First-principles data

1. ilmenite-type magnesium titanium trioxide, Fe<sub>Ti</sub> center, 1 out of 8: r²SCAN+rVV10 (remark: doubtful: the run may have ended in a false, metastable or unconverged electronic or spin state) total magnetic moment per cell 4 μB, largest atomic spin magnetic moment 3.328 μB
2. hexagonal CoP<sub>2</sub>W(11-20) slab in P6<sub>3</sub>/mmc, 8.2 Å thick: HSEsol E<sub>vac</sub> − E<sub>F</sub> 5.08 eV